Calculated properties

| compound | space group | experiment | functional | crystal density [g/cm^3] | ⟨dNN⟩ [angstrom] | lattice parameter a [angstrom] | length of lattice vector b [angstrom] | unit cell dimension c [angstrom] | average Na-site bond length (9 nearest neighbors) [angstrom] |
|---|---|---|---|---|---|---|---|---|---|
| NaBr | No. 63 | NaBr (rock salt, Fm-3m): density 3.203 g/cm³ (298 K, X-ray density) | GGA-PBEsol | 3.109 | 2.921 | 4.013 | 12.93 | 4.237 | 3.415 |